Calculations on interstitial O2 in amorphous In-Zn-O (In:Zn = 1:1) (EC − EF = 0 eV, reference: O2(g)) with HISS (remark: a learned potential made the glass; not checked against measurements, and a related check on crystals missed; without dispersion) yield a site-to-site standard deviation of the formation energy E_f in the 0 charge state (sites beside voids) of 0.43 eV.
Calculations on gaseous AlCl(OH) (name: chloro(hydroxo)aluminium) with binary-encounter-Bethe (BEB) theory on G0W0 levels//ωB97X-D3(BJ) (remark: this method missed its lab check) yield a maximum total electron-impact ionization cross section of 8.42 Å².